Calculated properties

the reaction cyclo[C(CHCH)CCHCHCH]* → cyclo[C(CCH)CCHCHCH]* + H* on Rh(211) by harmonic transition-state theory on optB88-vdW//rev-vdW-DF2 (remark: the same calculation in rev-vdW-DF2 missed its lab check on barriers) => log10 of the forward rate constant in s⁻¹ (200 °C) 8.4, log10 of the forward rate constant in s⁻¹ (300 °C) 9.2, log10 of the forward rate constant in s⁻¹ (400 °C) 9.9, log10 of the backward rate constant in s⁻¹ (300 °C, per site at unit coverages) 6.8